DFT results

We ran RPBE on the (10-10) face of MgCdSe2 (P63mc, hexagonal) (3.7 Å thin film) (remark: doubtful: it includes the strain energy of another functional's geometry) and found that its γ_surf is 0.25 J/m2. We ran r²SCAN+rVV10 on GeBiSbTe4 (R3m, rhombohedral) and found that its formation energy is -0.15 eV per atom. When the (11-20) face of Ag2CuAl (P3m1, trigonal) (8.5 Å thin film) is calculated with DFT-PBE, the calculated bandgap is 0.00 eV. We ran PBE+D3(BJ) on N substituting for S in SnPtSSe3 (P3m1) (1 in 4) and found that its mean density of states in a window of roughly ±0.4 eV centred on EF is 0.183 states/eV per atom. When KNa5Au2O2 (I4/mmm, tetragonal) is calculated with DFT-r2SCAN, the electron band mass is 0.30 m₀. When the (110) face of MoCu2Al (P4/mmm, tetragonal) (7.9 Å thin film) is calculated with DFT-PBE, the mean density of states in a window of roughly ±0.2 eV centred on EF is 0.479 states/eV per atom. When NiCu2Al4 (R3m, rhombohedral) is calculated with MACE-MPA-0 (machine-learned potential) (remark: without LO-TO splitting), the maximum zone-center phonon frequency (no LO-TO splitting) is 324 1/cm. When a neutral In vacancy (site 1 of 3) in In3GaN4 (P3m1) (32-atom cell) is calculated with DFT-PBEsol, the calculated energy gap between occupied and unoccupied states is 0.000 eV. When the (11-20) face of 3R-AgRhO2 (7.8 Å thin film) is calculated with DFT-PBE, the average nearest-neighbor distance ⟨dNN⟩ is 2.047 angstrom, the film thickness t from the outermost nuclear positions is 6.086 angstrom and the minimum nearest-neighbour distance is 2.008 angstrom. We ran DFT-PBEsol on a neutral vacant arsenic site (site 1 of 5) in In4GaAs5 (R3m, rhombohedral) (supercell of 30 atoms) (remark: doubtful: the moment doesn't fit the electron count, so bands are partly filled on this k-mesh) and found that its total magnetization of the cell is 0.603 μB and its largest local spin magnetic moment μ_spin is 0.056 μB. When a thin (110)-oriented layer of ScNbGa2 (film thickness ~8 Å) is calculated with DFT-PBEsol, the unit-cell edge length a is 4.085 angstrom, the cell length b is 8.082 angstrom, the average nearest-neighbor distance ⟨dNN⟩ is 2.806 angstrom and the thickness d from the bottommost to the topmost atom is 6.503 angstrom. We ran HSE06@PBE on the (10-10) face of 2H-ZnS (13.1 Å thin film) and found that its calculated lowest direct band-gap energy E_dir is 3.487 eV. In experiments on bulk ZnS (2H, P63mc), the band gap is 3.91 eV (2 K, gap at Gamma).